Mg3CdTe4 [P-43m], Ir on Cd's site, an ordered alloy
functional: r²SCAN+rVV10
remark: the spin is unsure
local moment on the Ir atom (charge 0, in its PAW sphere): 1.69 μB
local moment on the Ir atom (charge -1, in its PAW sphere): 1.23 μB